DFT results

Task: estimate the DFT-HSE06 result for substitutional P on the As site in AlIn3N3As [Pm] (substitution level 1/4) (remark: doubtful: the cells may differ in a second way, such as a distortion that only some of them made, so their differences needn't come from the stated change).
Answer: density of states within about 0.4 eV of the Fermi energy 0.038 states/eV per atom

Q: What does DFT-HSE06 give for a neutral Cd vacancy (next to 4 S) in Cd6S4SeTe [R3] (24-atom cell)?
A: The theoretical largest eigenvalue gap in the neighborhood of the Fermi level is 1.797 eV and the theoretical ε(lowest unoccupied) − ε(highest occupied) is 0.000 eV.

Q: What does DFT-PBEsol give for the (10-10) surface of TiPdGe [P63mc] (10.9 Å film)?
A: The density of states within about 0.2 eV of the Fermi energy is 0.831 states/eV per atom.

Task: estimate the DFT-PBEsol result for substitutional Ge on the Bi site in BiZnTi6 [Pm-3] (substitution level 1/4).
Answer: density of states within about 0.4 eV of the Fermi energy 1.330 states/eV per atom

Q: What does MACE-MPA-0 (machine-learned potential) give for Ir substituting for Hf (10-fold site) in Hf3Te2 [I4/mmm] (1 in 15) (remark: doubtful: it includes the strain energy of another functional's geometry)?
A: The ΔE_sub is -0.06 eV.

Q: What does MN12-SX give for Mg3Zr [P4/mmm]?
A: The density of states within about 0.4 eV of the Fermi energy is 0.530 states/eV per atom.

Task: estimate the DFT-r2SCAN result for a neutral Sb vacancy defect in SnAuSb [P3m1] (27-atom supercell).
Answer: average outward movement of the atoms coordinating the defect site 0.015 Å and maximum displacement of a host atom from its unrelaxed position 0.129 Å

Q: What does r²SCAN+D3(BJ) give for a nanosheet of NbBSe [R-3m] (2 monolayers) (remark: doubtful)?
A: The work function φ is 5.08 eV.

Q: What does DFT-r2SCAN give for a (110) film of Cs2NaScH6 (about 9 Å thick, with Br for the outermost H)?
A: The E_vac − E_CBM is 3.46 eV.

Q: What does DFT-HSE06 give for the ordered Cd0.4Zn0.6S0.4Se0.6 (100) surface [Imm2] (slab thickness = 8.0 Å)?
A: The theoretical lowest direct band-gap energy E_dir is 2.568 eV.

Task: estimate the DFT (LDA) result for a neutral K-on-Cs antisite defect in CdK2Cs2P2 [R-3m] (relative to the pure elements, supercell of 49 atoms) (remark: doubtful: it includes the strain energy of another functional's geometry).
Answer: defect formation energy 0.32 eV

Q: What does vdW-DF2 give for a neutral Mo-on-Se antisite defect (site 4 of 4) in ordered MoS0.25SeTe0.75 [Cm] (24-atom supercell)?
A: The theoretical ε(lowest unoccupied) − ε(highest occupied) is 0.145 eV.

Q: What does N12-SX give for a neutral Te vacancy defect (site 3 of 3) in ordered In0.125Ga0.875Te0.375Se0.625 [P3m1] (48-atom supercell)?
A: The theoretical largest eigenvalue gap in the neighborhood of the Fermi level is 0.971 eV and the theoretical ε(lowest unoccupied) − ε(highest occupied) is 0.971 eV.

Q: What does DFT (LDA) give for Au2Y2Mg3 [Cmmm]?
A: The mean atomic volume is 22.7 Å^3/atom.

Q: What does DFT-PBEsol give for the IrO3 (11-20) surface [R-3c] (slab thickness = 7.2 Å)?
A: The work function φ is 6.59 eV.

Task: estimate the DFT (LDA) result for the (100) surface of KCO2H [Cmcm] (8.8 Å film).
Answer: E_vac − E_CBM 3.11 eV

Q: What does DFT-HSE06 give for ordered PtGe0.5Sn0.5 [Pmmn] (remark: doubtful: it includes the strain energy of another functional's geometry)?
A: The E_f is -0.62 eV atom⁻¹.

Task: estimate the r²SCAN+SOC result for the Cu2AgAu2Pd2 (001) surface [C2/m] (slab thickness = 5.9 Å) (remark: doubtful).
Answer: density of states within about 0.2 eV of the Fermi energy 0.312 states/eV per atom

Task: estimate the DFT-PBEsol result for the (010) surface of Ga5P3As2 [Cm] (7.8 Å film).
Answer: ionization energy 5.20 eV

Q: What does DFT-r2SCAN give for FeSr2O3 [Immm]?
A: The mean atomic volume is 15.0 Å^3/atom.

Q: What does r²SCAN+rVV10 give for substitutional Zn on the Au site in SnIn2AgAu2 [P-4m2] (substitution level 1/8)?
A: The density of states within about 0.4 eV of the Fermi energy is 0.335 states/eV per atom.

Task: estimate the DFT-r2SCAN result for substitutional P on the S site (3-fold site) in a sheet of V2Pd3S8 (3.12% P substitution) (remark: doubtful: the cells may differ in a second way, such as a distortion that only some of them made, so their differences needn't come from the stated change).
Answer: theoretical largest eigenvalue gap in the neighborhood of the Fermi level 0.986 eV and theoretical ε(lowest unoccupied) − ε(highest occupied) 0.426 eV

Task: estimate the DFT-r2SCAN result for the ordered GeS0.5Te0.5 (010) surface [P21/m] (slab thickness = 6.0 Å).
Answer: ionization energy 5.10 eV

Q: What does DFT-PBEsol give for a neutral Ga-on-Co antisite defect in GaCoFe [I4mm] (27-atom supercell)?
A: The density of states within about 0.4 eV of the Fermi energy is 0.809 states/eV per atom, the spin polarization ratio near the Fermi energy is -40.06 %, the total spin magnetic moment of the cell is 27.59 μB and the maximum local spin moment is 2.207 μB.

Task: estimate the DFT-r2SCAN result for Cd3Ag2Au4 [C2/m].
Answer: E_f -0.13 eV atom⁻¹

Q: What does DFT-r2SCAN give for Pb substituting for Al (next to 2 Al and 10 Ni) in Ni13Al3 [Amm2] (1 in 6) (remark: doubtful)?
A: The ΔE_sub is 2.96 eV.

Q: What does SG4 give for a neutral Te vacancy defect (site 2 of 8) in ordered Cd0.125Hg0.125Zn0.75Te [Cm] (32-atom supercell)?
A: The theoretical largest eigenvalue gap in the neighborhood of the Fermi level is 0.758 eV and the theoretical ε(lowest unoccupied) − ε(highest occupied) is 0.758 eV.

Q: What does optB88-vdW give for Zn3Pt4ScSr2 [C222]?
A: The density of states within about 0.4 eV of the Fermi energy is 0.437 states/eV per atom.

Q: What does MS1 give for the (11-20) surface of Pb2CdSTe2 [P-3m1] (13.0 Å film) (remark: doubtful: it includes the strain energy of another functional's geometry)?
A: The surface energy per unit area is 0.18 J m-2.

Q: What does DFT (LDA) give for ordered Ta0.25Nb0.75S2 [R-3m]?
A: The density of states within about 0.4 eV of the Fermi energy is 0.516 states/eV per atom.

Task: estimate the HSEsol result for In substituting for Si (next to 1 Si and 3 Sn) in Si2GeSn [R-3m] (1 in 16).
Answer: density of states within about 0.4 eV of the Fermi energy 0.071 states/eV per atom

Task: estimate the DFT-r2SCAN result for ordered Hf0.5Ti0.5MoWO9 [I4mm].
Answer: ρ_calc 5.090 g/cm³, average nearest-neighbour interatomic distance 1.851 Å, mean separation ⟨d⟩ between titanium and its 5 closest neighbors 1.860 Å and mean separation ⟨d⟩ between hafnium and its 5 closest neighbors 2.031 Å